Computed values

| Crystal | Space group | measured | Theory | Result |
|---|---|---|---|---|
| monoclinic Cs$_{2}$Cu$_{3}$FeF$_{12}$ | C2/m, no. 12 | - | hybrid DFT (HSE06) | calculated gap of one spin 4.06 eV |
| orthorhombic HfTa$_{2}$Nb | Immm, no. 71 | - | DFT (r2SCAN) | quadrupole coupling size (Ta) 745 MHz; highest NQR line (Ta) 156 MHz; field gradient Vzz (Nb) 2.59 ×10²¹ V/m²; field gradient's asymmetry (Nb) 0.57; quadrupole coupling size (Nb) 20.1 MHz; highest NQR line (Nb) 3.25 MHz |
| orthorhombic BaYCuTe$_{2}$S | Cmcm, no. 63 | - | r²SCAN+rVV10 | bulk modulus 51 GPa |
| rhombohedral Sc$_{4}$Pd$_{2}$ZnGa | R-3m, no. 166 | - | DFT (r2SCAN) | unscreened plasma energy of free electrons 5.05 eV; lowest plasmon 13.18 eV; sunlight absorbed by an opaque piece 45 %; daylight through a 10 nm film 48 %; width of hyperbolic range 0.00 eV; mean interband ε2 from 800 to 2500 nm 11 |
| trigonal SrGeSeO$_{6}$ | P-31c, no. 163 | - | DFT (r2SCAN) | formation energy -1.73 eV/atom |
| trigonal KSrVF$_{6}$ | P-31c, no. 163 | - | hybrid DFT (HSE06) | calculated band gap 3.76 eV |
| triclinic Rb$_{7}$Cu$_{3}$O$_{8}$ | P1, no. 1 | - | DFT (r2SCAN) | electron density of states mass 13 m_e; effective density of conduction states at 300 K 1.2e+21 per cm³; distance to the next conduction band 0.09 eV; hole mass 33 m_e; hole density of states mass 20 m_e; effective density of valence states at 300 K 2.2e+21 per cm³ |
| monoclinic AcSBr | P2$_{1}$/c, no. 14 | - | r²SCAN+rVV10 | mean Bader charge (Ac) 2.13 e; mean Bader charge (S) -1.35 e; mean Bader charge (Br) -0.77 e |
| K2CrWN4 | P1 | - | DFT (r2SCAN) | distance to the next valence band of its spin 0.36 eV |
| tetragonal K$_{4}$Re$_{2}$OCl$_{10}$ | I4/mmm, no. 139 | - | r²SCAN+rVV10 | mean Bader charge (K) 0.88 e; mean Bader charge (Re) 1.90 e; mean Bader charge (O) -1.02 e; mean Bader charge (Cl) -0.63 e |
| orthorhombic Pd$_{5}$Au | Cmmm, no. 65 | - | DFT (r2SCAN) | shear modulus 47.0 GPa; Young's modulus 129 GPa; Poisson ratio 0.38; density 13.1 g/cm³; hydrostatic bulk modulus 177 GPa; universal anisotropy index 1.3 |
| monoclinic ScBr$_{3}$ (scandium bromide) | C2/m, no. 12 | ScBr3 (R-3): optical gap 3.5 eV (p to d band edge, approximate, optical absorption) | hybrid DFT (HSE06) | calculated band gap 4.05 eV |
| monoclinic ZnPaBr$_{6}$ | C2/m, no. 12 | - | hybrid DFT (HSE06) | calculated band gap 2.71 eV |
| orthorhombic MgRh$_{2}$In$_{2}$ | Imma, no. 74 | - | DFT (r2SCAN) | formation energy -0.53 eV/atom |
| rhombohedral Sc$_{5}$Hf$_{3}$N$_{8}$ | R-3m, no. 166 | - | DFT (r2SCAN) | reflectance (450 nm) 12 %; reflectance (550 nm) 9 %; reflectance (633 nm) 81 %; reflectance (650 nm) 84 % |
| tetragonal Mg$_{2}$ZnSn | P4/mmm, no. 123 | - | DFT (r2SCAN) | states at the Fermi level 0.31 per eV per atom |